Formula, Space group, Functional, Result
Ta2NbO6, P42/mnm, r²SCAN, in-plane (ab) hole effective mass 1.7 m0; hole effective mass along [001] 4.2 m0
BaLaAs2S6, P21/c, HSE06, "calculated smallest direct band-gap energy E_g,dir 2.84 eV; calculated E_g^SOC 2.34 eV"